Computed values

Sr$_2$Mg$_6$Zn$_3$ (space group P$\bar{6}$2m), (10$\bar{1}$0) surface, 7.4 Å film
functional: r2SCAN
density of states within about 0.2 eV of the Fermi level: 0.786 states/eV per atom

Ta$_5$Rh (space group Cmmm), (010) surface, 20.3 Å film
functional: MS-PBEl
density of states within about 0.2 eV of the Fermi level: 0.858 states/eV per atom